Compound & System & Method & Remark & Ordinary component of the high-frequency dielectric tensor, E ⊥ c & High-frequency relative permittivity ε$_∞$ along c \\
\hline
wurtzite Al$_{0.67}$Sc$_{0.33}$N doped with 8.33% B on the cation sites & (0001) film at +3% biaxial strain, one quasi-random Al28Sc16B4N48 cell & DFT-r2SCAN & the same calculation in r2SCAN+rVV10 missed its lab check & 5.16 & 5.47 \\
wurtzite GaN doped with 25% Sc on the cation sites & (0001) film at -3% biaxial strain, one quasi-random Ga36Sc12N48 cell & DFT (LDA) & the same calculation in r2SCAN+rVV10 missed its lab check & 5.95 & 6.23 \\
wurtzite AlN with In on 12.5% of the cation sites and Gd on 12.5% of the cation sites & stress-free, one quasi-random Al36In6Gd6N48 cell & DFT-HSE06 & the same calculation in r2SCAN+rVV10 missed its lab check & 4.79 & 4.95 \\
wurtzite AlN doped with 8.33% Lu on the cation sites & (0001) film at -2% biaxial strain, one quasi-random Al44Lu4N48 cell & DFT-PBEsol & the same calculation in r2SCAN+rVV10 missed its lab check & 4.77 & 5.02 \\
Ga-doped wurtzite ZnO with Ga on 8.33% of cation sites and charge-compensating vacancies on 4.17% of cation sites & stress-free, one quasi-random Zn42Ga4O48 cell & DFT-r2SCAN & the same calculation in r2SCAN+rVV10 missed its lab check & 4.18 & 4.24 \\
wurtzite Al$_{0.67}$Sc$_{0.33}$N doped with 8.33% Ga on the cation sites & (0001) film at 0% biaxial strain, one quasi-random Al28Sc16Ga4N48 cell & DFT (LDA) & the same calculation in r2SCAN+rVV10 missed its lab check & 5.45 & 5.75 \\
Zn-Ti co-doped wurtzite AlN with 8.33% Zn and 8.33% Ti on the cation sites & (0001) film at -2% biaxial strain, one quasi-random Al40Zn4Ti4N48 cell & DFT-PBEsol & the same calculation in r2SCAN+rVV10 missed its lab check & 5.08 & 5.59 \\
wurtzite Al$_{0.67}$Sc$_{0.33}$N doped with 16.7% La on the cation sites & (0001) film at +2% biaxial strain, one quasi-random Al24Sc16La8N48 cell & DFT (LDA) & the same calculation in r2SCAN+rVV10 missed its lab check & 6.42 & 6.64 \\
wurtzite AlN alloyed with Ti at 8.33% of the metal sites and C at 8.33% of the non-metal sites & stress-free, one quasi-random Al44Ti4C4N44 cell & r2SCAN+rVV10 & this method missed its lab check & 4.69 & 5.03 \\
wurtzite ZnO with Mg on 16.7% of the cation sites & (0001) film at +2% biaxial strain, one quasi-random Zn40Mg8O48 cell & DFT-PBEsol & the same calculation in r2SCAN+rVV10 missed its lab check & 4.60 & 4.65 \\
wurtzite-type AlN & (0001) film at +1% biaxial strain & r2SCAN+rVV10 & this method missed its lab check & 4.22 & 4.39 \\
wurtzite ZnO doped with 66.7% Mg on the cation sites & stress-free, one quasi-random Mg32Zn16O48 cell & DFT-PBEsol & the same calculation in r2SCAN+rVV10 missed its lab check & 3.48 & 3.57 \\
wurtzite Al$_{0.75}$Sc$_{0.25}$N doped with 4.17% Gd on the cation sites & stress-free, one quasi-random Al34Sc12Gd2N48 cell & DFT-HSE06 & the same calculation in r2SCAN+rVV10 missed its lab check & 4.73 & 4.90 \\
wurtzite GaN doped with 4.17% B on the cation sites & stress-free, one quasi-random Ga46B2N48 cell & DFT-HSE06 & the same calculation in r2SCAN+rVV10 missed its lab check & 5.09 & 5.23 \\
wurtzite AlN doped with 8.33% La on the cation sites & (0001) film at 0% biaxial strain, one quasi-random Al44La4N48 cell & DFT (LDA) & the same calculation in r2SCAN+rVV10 missed its lab check & 5.02 & 5.19 \\
Mg-Ta co-doped wurtzite GaN with 4.17% Mg and 2.08% Ta on the cation sites & stress-free, one quasi-random Ga45Mg2TaN48 cell & DFT-HSE06 & the same calculation in r2SCAN+rVV10 missed its lab check & 5.12 & 5.27 \\